First-principles data

According to r²SCAN+rVV10 with PBEsol's Born charges and ε∞, Ruddlesden-Popper Sr4Ti3O10 with 2 Hf for Ti in 2 formula units (lowest arrangement found, stress-free, space group P21/c, the ideal Ruddlesden-Popper cell's axes a ≤ b, single domain at 0 K and fixed strain) (remark: this method missed its lab check; the Ruddlesden-Popper cell can't hold tilts that may lower it; a very soft mode makes the permittivity uncertain along one axis; functionals disagree over twofold along one direction; its symmetry isn't settled) has a smallest principal static dielectric constant ε_s,min of 26.1, an intermediate principal static dielectric constant of 570 and a largest eigenvalue of the static dielectric tensor of 600.